Task: estimate the PBEsol result for CuAl2Se3Br (Cm).
Answer: ΔEf -0.8 eV atom⁻¹